{"formula": "Mn2IrCo", "sg": "C2/m, #12", "xc": "GGA-PBEsol", "remark": "not the ground state", "shortest Ir–neighbor distance in the first coordination shell [Å]": 2.513, "longest center-to-vertex distance in the Ir coordination polyhedron [Å]": 2.560}
{"formula": "RuIrO4", "sg": "Cmmm, #65", "case": "(010)-plane biaxial strain: -0.8%", "xc": "r²SCAN", "remark": "doubtful", "shortest Ir–neighbor distance in the first coordination shell [Å]": 1.969}
{"formula": "IrPt3Si4", "sg": "Pm, #6", "xc": "GGA-PBE", "shortest Ir–neighbor distance in the first coordination shell [Å]": 2.416, "longest center-to-vertex distance in the Ir coordination polyhedron [Å]": 2.963}
{"formula": "Pt3IrGe2Si2", "sg": "Pm, #6", "xc": "GGA-PBEsol", "shortest Ir–neighbor distance in the first coordination shell [Å]": 2.399, "longest center-to-vertex distance in the Ir coordination polyhedron [Å]": 2.971}
{"formula": "Ir2Pt2GeSi3", "sg": "Pm", "xc": "r²SCAN", "shortest Ir–neighbor distance in the first coordination shell [Å]": 2.390, "longest center-to-vertex distance in the Ir coordination polyhedron [Å]": 3.080}
{"formula": "Mn2IrPd", "sg": "C2/m, #12", "xc": "GGA-PBEsol", "shortest Ir–neighbor distance in the first coordination shell [Å]": 2.595, "longest center-to-vertex distance in the Ir coordination polyhedron [Å]": 2.761}
{"formula": "Ir3Te5Se", "sg": "Cm, #8", "xc": "GGA-PBE", "shortest Ir–neighbor distance in the first coordination shell [Å]": 2.565, "longest center-to-vertex distance in the Ir coordination polyhedron [Å]": 2.743}